formula & symmetry & case & functional & remark & result \\
\hline
amorphous InGaZnO4 of low density (5.53 g/cm³) & - & O atom (bonded to 1 In, 2 Ga and 1 Zn; 3.46 Å from the defect) at interstitial H (charge -1; as H on metal; nearest metals In at 1.7 Å, Ga at 2.9 Å, In at 2.9 Å, Ga at 3.4 Å and Ga at 3.5 Å) & HSE06 on r2SCAN geometries & such values missed their lab check; a learned potential made the glass; usually not the lowest form at this charge; includes a lasting rearrangement of the glass & electric quadrupole coupling constant C_Q of the O-17 nucleus -2.34 MHz \\
gaseous CoOCl⁺ & - & quartet, cation of: chlorooxocobalt & B2GP-PLYP-D3(BJ)//ωB97X-D3(BJ) & the doublet is spin-contaminated, so the true gap may differ much; a ground state's spin is unsure; spin-contaminated; an electronic state is unsure & electronic energy difference E(doublet) − E(quartet) -0.15 eV \\
sapphire (Al$_{2}$O$_{3}$) & - & Mo replacing Al (Mo$_{Al}$), neutral charge state, spin moment 3 μ$_{B}$, defect density 1×10²⁰ cm⁻³ & PBEsol (partly with r2SCAN force constants) + T-matrix and Boltzmann transport & the same calculation in r2SCAN missed its lab check; leaves out scattering by the defect's spin or reorientation & 300 K lattice thermal conductivity k$_{⊥c}$ 28.4 W/(m K); lattice thermal conductivity along the c axis at 300 K 28.3 W/(m K) \\
α-cristobalite SiO$_{2}$(101) surface with 4.9 single silanol groups per nm² & - & C atom (in C12H31MoN4; bonded to 3 H and C; C-C 1.53 Å; one of 3 alike) of the adsorbed product of the step O-H* + Mo(NtBu)2(NMe2)2 → O-Mo(NtBu)(NHtBu)(NMe2)2*, surface concentration Γ = 0.61 nm⁻² & HSE06 ΔSCF on r2SCAN+rVV10 geometries & not checked against measurements; the product may have lower forms & core-level C 1s binding-energy shift (relative to C bonded to 3 H and C in gaseous Mo(NtBu)2(NMe2)2) 0.12 eV \\
gaseous CpH & - & name: cyclopentadiene & binary-encounter-Bethe (BEB) theory on Hartree-Fock orbitals with an ωB97M-V threshold & not checked against measurements & electron energy at the ionization cross section maximum 74 eV \\
clean (100)-oriented TiN surface & - & F atom (bonded to Ti of the surface; one of 3 alike) of reacted NF3 (split into N (on N and Ti) and 3 × F (on Ti)), surface concentration Γ = 0.86 nm⁻² & r2SCAN on r2SCAN+rVV10 geometries & other products may be lower & initial-state Bader charge of F (no core hole) -0.66 e; Bader charge of F with the core hole (hole charge included) 0.01 e; core-hole-induced increase in the adsorbate's Bader electron count (overestimates CT) 0.40; full span of initial-state F 1s XPS shifts within the set of like atoms (highest − lowest) 0.11 eV \\
free-standing ZrO$_{2}$ slab (parent phase: tetragonal P42/nmc, orientation: (101), cation layers: 8) & - & bare slab, Miller indices for a 3.6 × 3.6 × 5.2 Å cell & one-shot HSE06 on r2SCAN+rVV10 orbitals and geometries & not checked against measurements; the k-mesh can miss a band edge & electron affinity E$_{vac}$ − E$_{C}$ (bulk E$_{C}$, avg. of both faces) 2.48 eV \\
β-Si3N4 & P63/m & B on Si's site next to C on Si's site, charge +1, spin 1, about Cs symmetry & r2SCAN on HSE06 geometries & such values missed their lab check; not corrected for spin contamination & spin-spin dipolar zero-field splitting parameter D 39460 MHz; magnitude of the spin-spin contribution to the fine-structure parameter E 298 MHz \\
amorphous HfO$_{2}$ surface bearing 6.7 OH groups per nm² & - & reaction O-[C4H12NSi]* + Hf(OtBu)4 → O-Hf(OtBu)3* + [C4H12NSi]OtBu (Hf(OtBu)4 = tetrakis(tert-butoxo)hafnium) at a full inhibitor layer of bis(dimethylamino)dimethylsilane (bound by SiMe2(NMe2)2 + H* → SiC4H12N* + C2H7N; 1.7 per nm²), less one molecule per cell,, 1.19 nm² slab cell, gas phase at 10 Pa & transition-state theory on optB88-vdW//r2SCAN+rVV10 & not checked against measurements; crowded by its periodic images; from a constrained structure, not a true saddle; one patch of a glass that a learned potential made; with estimated vibrations & log10(net TOF / s⁻¹) at 150 °C, without competing reactions -7.0; log10(net TOF / s⁻¹) at 250 °C, without competing reactions -4.2; log10(net TOF / s⁻¹) at 350 °C, without competing reactions -4.6 \\
Rh2Si & Pnma, no. 62 & Rh-site Cl, Rh 4c site with nearest-neighbor Si at 2.47 Å & RPBE + defect scattering theory & not checked against measurements & orientationally averaged specific residual resistivity (dilute limit) 61.0 μΩ cm per at.% \\
gaseous Ni(dmap)⁺ & - & triplet, cation of: (1-dimethylamino-2-propoxo)nickel & r2SCAN-D4//ωB97X-D3(BJ) & the singlet is spin-contaminated, so the true gap may differ much & E$_{el}$(S = 0) − E$_{el}$(S = 1) 0.28 eV \\
H$_{2}$O adsorbed on Br-precovered Mo(110) with 6.2 Br atoms per nm² & - & lateral cell area: 1.12 nm² & RPBE//rev-vdW-DF2 & the same calculation in rev-vdW-DF2 missed its lab check on clean surfaces & ΔE$_{ads}$ (negative for stable adsorption) -0.18 eV; coverage-induced change in adsorption energy from the clean surface (positive if weaker) 0.11 eV \\
gas-phase dissociative electron attachment e⁻ + PhNO2 → C6H4NO2⁻ (SMILES O=[N+]([O-])c1[c]cccc1) + H & - & parent molecule: nitrobenzene & r2SCAN-D4//ωB97X-D3(BJ) & not checked against measurements & thermodynamic energy threshold E$_{thr}$ at 0 K 2.86 eV \\
aqueous transformation of the reactants HF and Zn(OH)(OZn(OH)(H$_{2}$O)$_{2}$)(H$_{2}$O)$_{2}$ into the products ZnF(OH)(H$_{2}$O)$_{2}$ and Zn(OH)$_{2}$(H$_{2}$O)$_{2}$ & - & in pure water, 1 M undissociated molecules, continuum solvation only & ωB97M-V/SMD//B3LYP-D4 & checked against only a few measurements; the continuum hydrates HF too weakly & ΔG at 25 °C -2.6 kJ mol⁻¹; electronic reaction energy 31.6 kJ mol⁻¹ \\
two-atom system of uncharged O and Y in free space & - & most stable electronic state found within the spin-unrestricted approach & scalar-relativistic r2SCAN & - & total spin squared ⟨S²⟩ at an interatomic distance of 1 Å 0.75; total spin squared ⟨S²⟩ at an interatomic distance of 1.1 Å 0.75; total spin squared ⟨S²⟩ at an interatomic distance of 1.2 Å 0.75; total spin squared ⟨S²⟩ at an interatomic distance of 1.3 Å 0.75; total spin squared ⟨S²⟩ at an interatomic distance of 1.4 Å 0.75; total spin squared ⟨S²⟩ at an interatomic distance of 1.5 Å 0.75 \\
an isolated pair of neutral Fe and Ru atoms & - & lowest electronic state found, relative to the separate atoms & scalar-relativistic MP2 & not checked against measurements; less sure, as one determinant describes the pair poorly; far from CCSD(T), as second order isn't enough & V(r = 1.6 Å) -1.631 eV \\
4H-SiC & P63mc & interstitial C next to interstitial O, 4H polytype, charge +1, spin 1/2, about Cs symmetry, nucleus: Si with 3 C at 1.72 to 1.79 Å and 1 O at 1.74 Å, 1.72 Å from the atom with the most spin & r2SCAN on HSE06 geometries & - & atomic spin population (Voronoi partitioning) 0.011 electrons \\
D022 TaPd$_{3}$ & - & crystal structure from r2SCAN & HSE06 + Boltzmann transport with a constant mean free path & the same calculation in r2SCAN missed its lab check & n$_{H}$(295 K) from the magnitude of the mean Hall coefficient 3.13 ×10²² cm⁻³; 295 K Hall mobility per nm of MFP 1.32 cm²/(V s) \\
ordered Hf$_{0.5}$Zr$_{0.5}$O$_{2}$ & P-1, #2 & Ta at an interstitial site (Ta$_{i}$), atomically ordered alloy, growth limit most favourable to defect formation, tantalum chemical potential of 0 eV measured from the element & r2SCAN with HSE06 band edges & a lower state may be missing; an unsure finite-size correction; not checked against measurements & formation energy in the +5 charge state with the Fermi level at the valence band maximum -10.97 eV; formation energy in the +4 charge state with the Fermi level at the valence band maximum -8.85 eV; formation energy ΔE$_{f}$ with the Fermi level at the center of the bandgap 1.91 eV \\
SiHN(CH$_{3}$)$_{2}$* → N(CH$_{3}$)$_{2}$* + SiH* on the Si-terminated C49-TiSi$_{2}$(021) surface (a < c < b) & - & - & harmonic transition-state theory on rev-vdW-DF2 & this method missed its lab check on barriers & log10 of the forward rate coefficient in s⁻¹ at 200 °C 11.5; log10 of the forward rate coefficient in s⁻¹ at 300 °C 11.9; log10 of the forward rate coefficient in s⁻¹ at 400 °C 12.1; common logarithm of the rate constant of the back reaction in s⁻¹ per site, at 300 °C and unit coverages 7.9 \\
trigonal Te & - & Cu at an interstitial site (Cu$_{i}$) & HSE06 & a lower state may be missing; this method missed its lab check & maximum stable charge state 1 e; lowest value of q among the stable charge states 0.00 e \\
gaseous MoCpBr2⁺ & - & triplet, cation of: dibromo(cyclopentadienyl)molybdenum & ωB97X-D3(BJ) & - & shortest Mo–C bond length (central atom to ligand) 2.274 Å; largest Mo–C separation between centre and ligand 2.329 Å; distance from the molybdenum centre to a ligand bromine atom 2.352 Å; ∠Br–Mo–Br 117 deg; minimum Br–Mo–Cp angle 120 deg; ∠(Br–Mo–Cp)_max 123 deg \\
gas-phase abstraction from RhCl(CO)$_{2}$ by SiH$_{3}$ to form Rh(CO)$_{2}$ and SiH$_{3}$Cl & - & - & PW6B95-D3(BJ)//ωB97X-D3(BJ) & the same calculation in ωB97M-V missed its lab check on activation energies; the saddle lies below the separated products & enthalpy of activation at 298 K (doublet pathway, from separated reactants) -145.8 kJ mol⁻¹ \\
amorphous 1:3:6 indium-gallium-zinc oxide & - & Ga atom (neighbours O at 1.82, 1.84 and 1.86 Å; H at 1.67 Å; nearest metal Zn at 2.96 Å; 1.67 Å from the defect) at an O vacancy holding one H (charge -1; as H on metal; the missing O was bonded to 1 In, 1 Ga and 2 Zn; nearest metals Ga at 1.9 Å, Zn at 2.0 Å, Zn at 2.3 Å, In at 2.9 Å and Zn at 3.5 Å) & HSE06 on r2SCAN geometries & such values missed their lab check; a learned potential made the glass; it may ionize in a larger cell; metals trap two of the electrons, and in HSE06 such forms are almost never as stable as charge +1 & C_Q(⁷¹Ga) 24.5 MHz; asymmetry parameter of the nuclear quadrupole interaction 0.10 \\
lanthanum- and germanium-doped Pca2_1 Hf$_{0.5}$Zr$_{0.5}$O$_{2}$ with the two dopants on 12.5% and 6.25% of the cation sites respectively and 3.12% of the O sites vacant for charge compensation & - & zero stress, single Hf$_{13}$Zr$_{13}$La$_{4}$Ge$_{2}$O$_{62}$ SQS, lowest-energy unconstrained switching path found, 32 f.u. reversed & PBEsol & not checked against measurements & energy barrier to polarisation reversal, ΔE$_{b}$ 89.3 meV per formula unit \\
amorphous 3:1:2 indium-gallium-zinc oxide & - & Zn atom (bonded to 5 O; 3.97 Å from the defect) at interstitial H (charge -1; as H on metal; nearest metals In at 1.7 Å, Ga at 1.9 Å, Zn at 2.9 Å, Ga at 3.0 Å and Ga at 3.2 Å) & r²SCAN & such values missed their lab check; a learned potential made the glass; usually not the lowest form at this charge & ⁶⁷Zn quadrupolar coupling constant C_Q 12.7 MHz; asymmetry parameter of the nuclear quadrupole interaction 0.74 \\
gaseous tetrakis(diethylamido)zirconium (Zr(NEt2)4) & - & Zr atom (bonded to 4 N), free molecule & PBEsol ΔSCF on r2SCAN+rVV10 geometries & its lab check passed, but lacked some of these elements; less sure for a transition metal in a compound & Zr 3d5/2 core-level shift with respect to Zr bound to 4 Cl atoms in gaseous ZrCl$_{4}$ -4.14 eV \\
IrAl & Pm-3m, #221 & substrate-free layer, 1.95 nm thick, parallel to the (100) plane, 13 atomic layers thick, Al-terminated top and bottom, current in the [010] direction at 300 K, site-projected within atomic spheres & r²SCAN & the relaxation wasn't fully converged; magnetic here, unlike the bulk, perhaps spuriously & ballistic conductance projected onto layer 1 from the top (Al), normalised to the total 5.3 %; ballistic conductance projected onto layer 2 from the top (Ir), normalised to the total 16.5 %; ballistic conductance projected onto layer 3 from the top (Al), normalised to the total 0.7 %; ballistic conductance projected onto layer 4 from the top (Ir), normalised to the total 13.0 %; ballistic conductance projected onto layer 5 from the top (Al), normalised to the total 0.6 %; ballistic conductance projected onto layer 6 from the top (Ir), normalised to the total 13.6 % \\
aqueous conversion of [WO2(HPO4)(OH)(H2O)2]⁻ (distorted octahedral, singlet, ligand bound by 1 phosphoryl O, protonated at phosphoryl O) to [WO2(HPO4)(OH)(H2O)]⁻ (octahedral, singlet, ligand bound by 2 phosphoryl O, protonated at phosphoryl O) & - & balanced by liquid water; ligand, in any protonation state: phosphate & LC-ωPBE-D3(BJ)/SMD//B3LYP-D4 with no outer waters & not checked against measurements & standard free energy change ΔG° at 25 °C -7.9 kJ mol⁻¹ \\
decomposition of the BH adsorbate to B and H adatoms on cobalt (0001) & - & - & rev-vdW-DF2 & not checked against measurements & surface reaction energy ΔE, each adsorbate in its own cell 0.25 eV \\
gaseous (N,N'-diisopropylacetamidinato)copper dimer ([Cu(iPr-amd)]2) & - & C atom (bonded to 3 H and C; C-C 1.51 Å; one of 2 alike), free molecule & r2SCAN+rVV10 & - & bonded C–H distance 1.09 Å \\
aqueous cleavage of the Si-Si bond of Si(OH)-Si across the dimer of a nine-atom cage cut from Si(100) and capped with H (a cluster model of silicon) by water & - & neat H₂O, direct path not via an adduct, 3 added explicit H₂O & ωB97M-V/SMD//B3LYP-D4 & this method missed its lab check & ΔE$_{elec}$ of the reactant complex vs. separated reactants -36.1 kJ mol⁻¹; electronic energy of the first transition state relative to the separated reactants (Si-O forms, Si-Si breaks and H transfer) 33.9 kJ/mol; ΔE$_{el}$(INT, bond cleaved, new group on the central atom) vs. separated reactants 10.3 kJ mol⁻¹; electronic energy of the second saddle point (2 H transferred) relative to the separated-reactant asymptote 31.5 kJ mol⁻¹; electronic energy of the product complex relative to the isolated reactants -117.3 kJ mol⁻¹ \\